bare TiN(100) surface, O atom (bonded to H and C, and to Ti of the surface; donating an H bond to O) of intact adsorbed hexafluoroacetylacetone (enol), at a coverage of 0.86/nm² by r²SCAN+rVV10 (remark: at best metastable, as a reacted form is lower) -> oxygen–hydrogen bond length 0.98 Å, oxygen–carbon bond length 1.47 Å, O–Ti(surf) bond length 2.21 Å, hydrogen-bond distance from the donated H to the O acceptor 1.91 Å, height relative to the topmost heavy atom of the surface before adsorption 2.0 Å
non-crystalline InGaZnO$_{4}$ formed by cooling at 3 kelvin per picosecond, O atom (bonded to 1 Ga and 3 Zn; 2.89 Å from the defect) at an O vacancy holding one H (charge -1; as H on metal; the missing O was bonded to 1 Ga and 2 Zn; nearest metals Ga at 1.8 Å, Zn at 2.0 Å, Zn at 2.7 Å, Ga at 3.0 Å and Ga at 3.3 Å) by HSE06 on r²SCAN geometries (remark: such values missed their lab check; a learned potential made the glass; metals trap two of the electrons, and in HSE06 such forms are almost never as stable as charge +1; includes a lasting rearrangement of the glass) -> C_Q (e²qQ/h) of ¹⁷O 2.37 MHz
Rh(CH3C(O)CC(CH3)O)(acac) adsorbed on Al/Rh-terminated RhAl(110), acac: acetylacetonate by rev-vdW-DF2 (remark: this method missed its lab check) -> formation energy taking Rh(s), CH$_{4}$(g), H$_{2}$O(g) and H$_{2}$(g) as the reference states 9.36 eV
HfO$_{2}$ on (001)-oriented Ge, Ge atom (bonded to 2 O at 1.76 to 1.82 Å and 2 Ge at 2.41 to 2.52 Å; 0.5 Å into the Ge from the interface) in a stack by HSE06 ΔSCF (remark: atoms' shifts narrowly missed their lab check; one small model of the interface) -> Ge 2p XPS peak shift towards higher binding energy from the average position inside the elemental germanium 0.84 eV
aqueous SiH$_{3}$-GeH$_{3}$ + OH⁻ reaction (Si–Ge cleavage, SiGe cluster model), associative attack at 1 molar etchant, with 3 more water molecules included explicitly by ωB97M-V/SMD//B3LYP-D4 (remark: this method missed its lab check; ωB97M-V's barriers for Ge and SiGe are far above those from measured etch rates) -> Gibbs free energy of activation ΔG‡ at 25 °C for the greatest climb from the reactants or any previously reached minimum 52.7 kJ/mol, log10 of the Eyring rate constant per bond (s⁻¹) at 25 °C and 1 M etchant 3.6, decimal logarithm of the second-order Eyring rate coefficient per bond in dm³ mol⁻¹ s⁻¹ at 25 °C and infinite dilution 3.6
amorphous In-Ga-Zn oxide (In:Ga:Zn = 1:1:2), In atom (bonded to 6 O; 3.88 Å from the defect) at interstitial H (charge -1; as H on metal; nearest metals Zn at 1.7 Å, Zn at 1.7 Å, Zn at 2.7 Å, In at 2.9 Å and Zn at 3.0 Å) by DFT (r2SCAN) (remark: such values missed their lab check, which had only other elements; a learned potential made the glass; usually not the lowest form at this charge) -> C_Q (e²qQ/h) of ¹¹⁵In 231 MHz, electric field gradient asymmetry parameter 0.53
ordered Hf$_{0.5}$Zr$_{0.5}$O$_{2}$ (Pc), Si$_{Hf}$–H$_{i}$ complex, ordered alloy, lowest-energy configuration for each charge state by DD-r²SCAN (remark: not checked against measurements) -> trace of the relaxation volume tensor for q = +1, E$_{F}$ at the VBM -1.6 Å³, ΔV$_{rel}$ (q = +1, E$_{F}$ = E$_{C}$) 0.5 Å³, ∂E^f/∂ε$_{biax}$, (001) plane, tensile ε > 0, q = +1, E$_{F}$ = VBM 11 meV/%, strain derivative of the defect formation energy under uniaxial tension along [100], charge state +1, Fermi level at the VBM -107 meV/%
a free-standing (111) film of 5 cation layers cut from monoclinic (P21/c) ZrO2, with 4 × (O replaced by NH) on each face per 49 Å² cell by one-shot HSE06 on r²SCAN+rVV10 orbitals and geometries (remark: not checked against measurements) -> surface energy γ (mean of both faces, relative to the crystal and free NH3 and H2O at 0 K) 2.63 J/m2, energy above the monoclinic bulk (space group P21/c), with NH$_{3}$ and H$_{2}$O referenced to the free molecules at 0 K 812.0 meV per cation, reaction energy relative to the bare film per O replaced by NH, with NH$_{3}$ consumed and H$_{2}$O released (negative if favorable) 1.072 eV
beta-Si$_{3}$N$_{4}$ (P6$_{3}$/m), Si$_{N}$–H$_{i}$ complex, ground-state configuration in each charge state by DFT (r2SCAN) (remark: the pair may not be bound; not checked against measurements) -> trace of the relaxation volume tensor for q = +2, E$_{F}$ at the VBM 18.3 Å³, ΔV$_{rel}$ (q = +2, E$_{F}$ = E$_{C}$) 22.9 Å³, ∂E^f/∂ε$_{biax}$, (001) plane, tensile ε > 0, q = +2, E$_{F}$ = VBM -744 meV/%, strain derivative of the defect formation energy under uniaxial tension along [100], charge state +2, Fermi level at the VBM -215 meV/%
polar orthorhombic ZrO$_{2}$ (space group 29) with a cation-site Ge fraction of 6.25%, on a (001) polar-phase template at +3% epitaxial strain, in its own energetically favored orientation, one Zr$_{30}$Ge$_{2}$O$_{64}$ quasirandom configuration by DFT (r2SCAN) (remark: not checked against measurements) -> calculated energy gap (counting any defect levels) 4.44 eV
tetragonal P42/nmc phase of HfO$_{2}$ with La (12.5% of cation sites) and Ce (6.25% of cation sites), charge-balanced by vacancies on 3.12% of the O sublattice, zero stress, one Hf$_{26}$La$_{4}$Ce$_{2}$O$_{62}$ special quasirandom structure (SQS) by DFT (PBEsol) (remark: not checked against measurements; the tetragonal cell is distorted, and is tetragonal only on average; the cell is held, and may deform if free) -> average high-frequency dielectric constant ε$_{∞}$ 5.28
Si vacancy near the interface of SiO2 on Si(001) under 1.5% biaxial tension, at a depth of 2.1 Å in the Si from interface 1, site bound to 4 Si, Fermi energy at the Si valence band edge, Si as reference state by HISS (remark: one site in one model; the defect moves or rebonds away from this site; includes a wider rearrangement of the stack; not checked against measurements) -> formation energy, charge state +2 1.70 eV, formation energy, charge state +1 2.00 eV, formation energy, charge state 0 2.35 eV
α-quartz SiO2 (P3221), Hf on Si's site next to a vacancy of O, net spin 0 μB at charge 0 and 1 μB at charge -1 by HISS (remark: the same atoms are lower as another defect; such values missed their lab check) -> emission FWHM at 0 K for hole capture in charge state -1 0.61 eV
hydrogen transfer from adsorbed SiH$_{2}$Cl to the Si-terminated (10$\bar{1}$1) surface of hexagonal MoSi$_{2}$ to form adsorbed SiHCl by harmonic transition-state theory on optB88-vdW//rev-vdW-DF2 (remark: the same calculation in rev-vdW-DF2 missed its lab check on barriers; a pose with a barely broken bond is lower; no saddle, as the path falls straight to the products) -> log10 k$_{fwd}$ (s⁻¹) at 200 °C 13.0, log10 k$_{fwd}$ (s⁻¹) at 300 °C 13.0, log10 k$_{fwd}$ (s⁻¹) at 400 °C 12.9
the gas-phase dissociative electron attachment e⁻ + Y(SiH3)Cl2 → YCl2 + SiH3⁻ by r²SCAN-D4//ωB97X-D3(BJ) (remark: not checked against measurements) -> E$_{th}$ (thermochemical, 0 K) 1.03 eV
diamond cubic Si (Fd-3m), B on Si's site next to Sb on Si's site, in its lowest form at each charge by DFT (r2SCAN) -> algebraically smallest eigenvalue of P$_{ij}$, the elastic dipole tensor, in the 0 charge state (positive if the crystal expands) -3.8 eV, intermediate eigenvalue of the elastic dipole tensor in charge state 0 (positive for lattice expansion) -3.8 eV, largest eigenvalue of the defect force-dipole tensor at charge 0 (positive when the defect expands the lattice) -2.3 eV